DFT results

Calculations on gaseous WOS (name: oxosulfidotungsten) with CCSD(T)//ωB97X-D3(BJ) (remark: not checked against measurements) yield a vertical photodetachment energy of the anion of 2.64 eV. With r²SCAN-D4//ωB97X-D3(BJ), we obtain for gaseous TaBr (name: tantalum monobromide) (remark: not checked against measurements) a vertical photodetachment energy of the anion of 1.46 eV. Calculations on gaseous NiMe2 (name: dimethylnickel) with ωB97M-V//ωB97X-D3(BJ) (remark: not checked against measurements) yield a vertical photodetachment energy of the anion of 1.69 eV. Calculations on gaseous Mo(EtCp)(NO) (name: (ethylcyclopentadienyl)(nitrosyl)molybdenum) with ωB97M-V//ωB97X-D3(BJ) (remark: not checked against measurements; spin-contaminated) yield a vertical photodetachment energy of the anion of 1.48 eV. With ωB97M-V//ωB97X-D3(BJ), we obtain for gaseous Hf(NH2)2 (name: diamidohafnium) (remark: not checked against measurements; more diffuse functions might bind the anion more) a vertical photodetachment energy of the anion of 0.14 eV. Calculations on gaseous iPr (name: isopropyl radical) with PBE0-D3(BJ)//ωB97X-D3(BJ) (remark: not checked against measurements; more diffuse functions might bind the anion more; the ion is at best metastable) yield a vertical photodetachment energy of the anion of 0.03 eV. Calculations on gaseous ZrF4(PMe3) (name: tetrafluoro(trimethylphosphine)zirconium) with B2GP-PLYP-D3(BJ)//ωB97X-D3(BJ) (remark: not checked against measurements; the ion is at best metastable) yield a vertical photodetachment energy of the anion of 0.83 eV. With B2GP-PLYP-D3(BJ)//ωB97X-D3(BJ), we obtain for gaseous Co(CO)(NO)(N2) (name: carbonyl(dinitrogen)(nitrosyl)cobalt) (remark: not checked against measurements; the double hybrid and the other functionals disagree; an electronic state is unsure) a vertical photodetachment energy of the anion of 0.76 eV. With CCSD(T)//ωB97X-D3(BJ), we obtain for gaseous C2N2 (name: cyanogen) (remark: not checked against measurements) a vertical photodetachment energy of the anion of 0.44 eV. Calculations on gaseous VS2 (name: vanadium disulfide) with B2GP-PLYP-D3(BJ)//ωB97X-D3(BJ) (remark: not checked against measurements; spin-contaminated; not a one-electron transition, so may not be a spectrum's first strong band) yield a vertical photodetachment energy of the anion of 3.13 eV. Calculations on gaseous CoO (name: cobalt monoxide) with ωB97M-V//ωB97X-D3(BJ) (remark: not checked against measurements; the double hybrid and the other functionals disagree; a ground state's spin is unsure) yield a vertical photodetachment energy of the anion of 1.59 eV. With ωB97M-V//ωB97X-D3(BJ), we obtain for gaseous TaCl2Br (name: bromodichlorotantalum) (remark: not checked against measurements) a vertical photodetachment energy of the anion of 1.82 eV. With PBE0-D3(BJ)//ωB97X-D3(BJ), we obtain for gaseous Si2H5(NiPr2) (name: (diisopropylamino)disilane) (remark: not checked against measurements; the ion is at best metastable) a vertical photodetachment energy of the anion of 0.49 eV. Calculations on gaseous ZrF (name: zirconium monofluoride) with ωB97M-V//ωB97X-D3(BJ) (remark: not checked against measurements) yield a vertical photodetachment energy of the anion of 0.88 eV. With B2GP-PLYP-D3(BJ)//ωB97X-D3(BJ), we obtain for gaseous OsF4 (name: osmium tetrafluoride) (remark: not checked against measurements) a vertical photodetachment energy of the anion of 4.19 eV. Calculations on gaseous Sn(allyl)Cl3 (name: (allyl)trichlorotin) with r²SCAN-D4//ωB97X-D3(BJ) (remark: not checked against measurements; not a one-electron transition, so may not be a spectrum's first strong band) yield an anion vertical detachment energy (anion consists of loosely bound fragments) of 4.15 eV.